* InGaZnO4 in a low-density amorphous state at 4.75 g/cm³, O atom (bonded to 2 Ga; to 3 Ga without the defect; 3.15 Å from the defect) at an O vacancy (charge +2; the missing O was bonded to 1 Ga and 2 Zn; nearest metals Ga at 2.5 Å, Zn at 2.8 Å, Zn at 2.9 Å, In at 3.0 Å and Ga at 3.7 Å): LAK on r²SCAN geometries (remark: such values missed their lab check; a learned potential made the glass) quadrupole coupling C_Q of ¹⁷O -6.44 MHz